Computed values

r²SCAN+rVV10 gives Al₂CO₅ in P2, monoclinic a heat of formation of -2.56 eV atom⁻¹. r2SCAN meta-GGA predicts that Ba₅P₃Zr₂ in P2/m, monoclinic has a heat of formation of -0.89 eV atom⁻¹. r2SCAN meta-GGA predicts that GeO₂ in C2/m, monoclinic has a bulk modulus B0 of 125 GPa. When GeO2 (rutile, P42/mnm) is measured, the bulk modulus is 265 GPa. r2SCAN meta-GGA predicts that ordered In₁.₅Ga₀.₅O₃ in Ia3̄, cubic has a net magnetization of 0.00 μB per atom. r²SCAN+rVV10 predicts that BeCs₂Mn₄P₄ in P4̄m2, tetragonal has an average volume per atom of 25.2 Å³/atom. r2SCAN meta-GGA gives Co₃H₅Ni₆Pd₂ in P3̄m1, trigonal a volumetric mass density of 9.08 g/cc, an E_compound − E_competing phases of 83 meV atom⁻¹, a cohesive energy Ec of 3.83 eV atom⁻¹ and a density of states at the Fermi level of 0.71 per eV per atom. HSE06 hybrid DFT gives BaO₈P₂Si in C2/m, monoclinic a calculated energy band gap of 7.40 eV. r²SCAN+U gives the (10-2) surface of La6Cr6O17 in C2 a surface energy σ of 1.46 J m-2. r2SCAN meta-GGA gives O₁₂Sr₃Tc₄ in Im3̄m, cubic a shear modulus of 89 GPa and an E of 232 GPa. r2SCAN meta-GGA predicts that AlGaInMnO₆ in P1, triclinic has a net magnetization per magnetic atom after relaxation of the spin directions of 0.00 μ_B. r2SCAN meta-GGA gives YCo3Ti2N4 in C2/m a volumetric mass density of 6.25 g/cc, an E_compound − E_competing phases of 141 meV atom⁻¹, a cohesive energy Ec of 5.74 eV atom⁻¹ and a density of states at the Fermi level of 0.38 per eV per atom. r²SCAN+rVV10 gives Zn3O2Te in P1 (no spin) a calculated minimum direct energy gap of 0.32 eV. r2SCAN meta-GGA predicts that Mo₅N₆ in P6₃/mcm, hexagonal (spin-unpolarized) has a shear modulus of 220 GPa and an E of 538 GPa. r2SCAN meta-GGA gives Zr3PtB3 in Cmcm a volumetric mass density of 8.83 g/cc, an E_compound − E_competing phases of 79 meV atom⁻¹, a cohesive energy Ec of 6.86 eV atom⁻¹ and a density of states at the Fermi level of 0.31 per eV per atom. r²SCAN+rVV10 predicts that NO₄Zr in P1̄, triclinic has a calculated energy band gap of 1.09 eV. PBEsol+DMFT at 600 K with a fixed double counting predicts that CoCrLuSi₂ in P4/nmm, tetragonal (double counting: fixed, bands: pbesol, kelvin: 600) has a magnetic-ion share of the DMFT DOS at the gap edge where that share is smaller (0 if gapless or if a wide band sets the gap) of 0.00 %. r²SCAN+U predicts that Au₂Co₃O₆ in P3̄m1, trigonal has a net magnetization of 0.04 μB per atom. r2SCAN meta-GGA predicts that B₂Mo₇ in Pmmn, orthorhombic has a calculated energy band gap of 0.00 eV. r²SCAN+rVV10 gives NiS₅Si₂ in P2₁, monoclinic a heat of formation of -0.64 eV atom⁻¹. r2SCAN meta-GGA predicts that Ba₂O₆Sc₂Sr in I4/mmm, tetragonal has an average volume per atom of 16.0 Å³/atom. HSE06 hybrid DFT predicts that OSn in Pmn2₁, orthorhombic has a calculated minimum direct energy gap of 2.77 eV. Experimentally, OSn (P4/nmm) has a smallest direct gap of 2.5 eV. r2SCAN meta-GGA predicts that Bi₃Fe₃MnO₁₂Th in R3, rhombohedral has a heat of formation of -1.88 eV atom⁻¹. r²SCAN+U+rVV10 predicts that Mn7SF12 in P1 has a bulk modulus B0 of 40 GPa. HSE06 hybrid DFT predicts that F₃Li₆Mn₂O₅ in Cc, monoclinic has a net magnetization of 0.00 μB per atom. r2SCAN meta-GGA predicts that FLuO₃Zr in Pc, monoclinic has an average volume per atom of 12.1 Å³/atom. r²SCAN+U predicts that ZrV3O9 in Cc has an average volume per atom of 17.0 Å³/atom. r2SCAN meta-GGA predicts that NbO₂Sr in I4/mmm, tetragonal has an average volume per atom of 15.2 Å³/atom. derived from DFT (r²SCAN) gives N₃Sc₂Y in P3̄m1, trigonal a starting DFT (r2SCAN) gap for G0W0 of 0.34 eV. HSE06 hybrid DFT predicts that LaTaTcO6 in P1 has a calculated minimum direct energy gap of 2.21 eV. r2SCAN meta-GGA predicts that the (101̄0) face of alpha-Ge₃N₄ has a surface energy σ of 2.32 J m-2. r²SCAN+U+rVV10 predicts that B₆ClCo₂F₂NO₁₂ in R3, rhombohedral has a volumetric mass density of 3.10 g/cc and an E_compound − E_competing phases of 47 meV atom⁻¹. r2SCAN meta-GGA predicts that AuO₄Ta in Imma, orthorhombic has a volumetric mass density of 8.25 g/cc, an E_compound − E_competing phases of 100 meV atom⁻¹ and a cohesive energy Ec of 5.55 eV atom⁻¹.